Calculated properties

monoclinic HfO2 (space group P21/c, No. 14), fluorine–hydrogen defect pair (F_i–H_i), charge -1, spin 1/2, about C1 symmetry, nucleus: Hf with 7 O at 2.04 to 2.25 Å, 3.52 Å from the atom with the most spin | PBEsol on HSE06 geometries (remark: this charge is never the stable one) | net spin on the atom (in its Voronoi cell) 0.017 electrons
CHBr2⁺ + F + 2e⁻ channel in electron ionization of gaseous CHFBr2 | PBE0-D3(BJ)//ωB97X-D3(BJ) | thermochemical threshold energy at 0 K 12.59 eV
surface reaction CH2NH_ads → CH2_ads + NH_ads on Al3Ti(110), Al termination | harmonic transition-state theory on rev-vdW-DF2 (remark: this method missed its lab check on barriers) | log10 of the forward rate constant in s⁻¹ (200 °C) 4.0 | log10 of the forward rate constant in s⁻¹ (300 °C) 5.7 | log10 of the forward rate constant in s⁻¹ (400 °C) 6.8 | log10 of the backward rate constant in s⁻¹ (300 °C, per site at unit coverages) -5.2 | log10 of the reaction probability per collision from the gas (300 °C) 0.0
methylated amorphous SiO2 with 2.8 Si-CH3/nm² and 1.4 OH/nm² (model of SiOCH), TiCl4 adsorbed, cell footprint 1.45 nm² | transition-state theory on HSE06-D3(BJ)//r2SCAN+rVV10 (remark: not checked against measurements; one patch of a glass that a learned potential made; the slab may have a lower form) | Arrhenius activation energy of molecular desorption (250 °C) 0.59 eV | log10 of the rate constant of molecular desorption in s⁻¹ (150 °C) 9.8 | log10 of the rate constant of molecular desorption in s⁻¹ (250 °C) 11.1 | log10 of the rate constant of molecular desorption in s⁻¹ (350 °C) 12.0 | log10 of the rate constant of molecular desorption in s⁻¹ (450 °C) 12.6